{"compound": "the reaction RhCp(CO)2* → Rh(cyclo[CCHCHCHCH])(CO)2* + H* on Rh(211) precovered with 7.9 NH per nm²", "system": "1.78 nm² cell", "method": "harmonic transition-state theory on r2SCAN+rVV10//rev-vdW-DF2", "remark": "the same calculation in rev-vdW-DF2 missed its lab check on clean surfaces' barriers; the barrier may be too low, as DFT didn't follow the whole path; DFT didn't follow the whole path; the saddle is mainly another motion than the bond's breaking; the slab's lower magnetic state isn't used; may be too fast, as any rise to the separated fragments isn't counted", "base-10 logarithm of the reaction probability per incident gas molecule at 300 °C, if not blocked by the layer": 0.0}
{"compound": "reaction Al(N(CH3)2)3* → Al(N(CH3)2)2* + N(CH3)2* on Al/Ni-terminated NiAl(110) precovered with 2.4 acac per nm²", "system": "1.64 nm² cell, acac: acetylacetonate", "method": "harmonic transition-state theory on RPBE//rev-vdW-DF2", "remark": "may be too fast, as any rise to the separated fragments isn't counted", "base-10 logarithm of the reaction probability per incident gas molecule at 300 °C, if not blocked by the layer": -49.0}
{"compound": "the reaction CH3OH* → CH3O* + H* on Ru(10-15) precovered with 8.9 O per nm²", "system": "1.35 nm² cell", "method": "harmonic transition-state theory on rev-vdW-DF2", "remark": "this method missed its lab check on clean surfaces' barriers; the layer rearranges into a higher form than its reference, and a lower one may exist; the search may have missed a lower arrangement of the layer; any barrier to entering the layer is left out", "base-10 logarithm of the reaction probability per incident gas molecule at 300 °C, if not blocked by the layer": -4.8}
{"compound": "(CH3)3CNH2* → (CH3)3CNH* + H* on Mo(110) precovered with 1.7 C6H6/nm²", "system": "1.75 nm² cell", "method": "harmonic transition-state theory on rev-vdW-DF2", "remark": "this method missed its lab check on clean surfaces' barriers; any barrier to entering the layer is left out; may be too fast, as any rise to the separated fragments isn't counted", "base-10 logarithm of the reaction probability per incident gas molecule at 300 °C, if not blocked by the layer": -0.1}
{"compound": "reaction CH4* → CH3* + H* on Si-terminated tetragonal MoSi2(112) precovered with 6.5 CH3 per nm²", "system": "1.24 nm² cell", "method": "harmonic transition-state theory on r2SCAN+rVV10//rev-vdW-DF2", "remark": "the same calculation in rev-vdW-DF2 missed its lab check on clean surfaces' barriers; the layer has a lower arrangement that the search missed; the surface itself rearranges; may include a further rebuilding of the surface", "base-10 logarithm of the reaction probability per incident gas molecule at 300 °C, if not blocked by the layer": -19.2}
{"compound": "elementary step N2O(ad) → N2(ad) + O(ad) on acac-modified Ir(111) (ligand density 3.1 nm⁻²)", "system": "1.61 nm² cell, acac: acetylacetonate", "method": "harmonic transition-state theory on optB88-vdW//rev-vdW-DF2", "remark": "the same calculation in rev-vdW-DF2 missed its lab check on clean surfaces' barriers; the layer has a lower arrangement that the search missed; the search may have missed a lower arrangement of the layer", "base-10 logarithm of the reaction probability per incident gas molecule at 300 °C, if not blocked by the layer": 0.0}
{"compound": "reaction EtCpH* → (EtCp)* + H* on Ni/Si-terminated NiSi(111) precovered with 1.9 (EtCp) per nm²", "system": "1.54 nm² cell, EtCpH: 1-ethylcyclopentadiene", "method": "harmonic transition-state theory on RPBE//rev-vdW-DF2", "remark": "any barrier to entering the layer is left out", "base-10 logarithm of the reaction probability per incident gas molecule at 300 °C, if not blocked by the layer": -9.9}
{"compound": "reaction NiCp(NO)* → Ni(Cp)* + NO* on Ni-terminated δ-Ni2Si(100) (axes b < a < c) precovered with 2.9 N(CH3)2 per nm²", "system": "1.05 nm² cell", "method": "harmonic transition-state theory on rev-vdW-DF2", "remark": "this method missed its lab check on clean surfaces' barriers; the barrier may be too high, as the path starts above the reactants' lowest state; the layer rearranges into a higher form than its reference, and a lower one may exist; may be too fast, as any rise to the separated fragments isn't counted", "base-10 logarithm of the reaction probability per incident gas molecule at 300 °C, if not blocked by the layer": 0.0}